Calculated properties

a-InGaZnO4 (cooling rate 270 K/ps), O atom (bonded to 2 Ga and 1 Zn; 3.16 Å from the defect) at an O vacancy (charge 0; the missing O was bonded to 1 In and 3 Zn; nearest metals In at 1.4 Å, Zn at 1.7 Å, Zn at 2.1 Å, Zn at 2.4 Å and Ga at 3.7 Å); HSE06 on r²SCAN geometries (remark: such values missed their lab check; a learned potential made the glass; the sign means little, as η is near 1); ¹⁷O QCC (C_Q): -2.56 MHz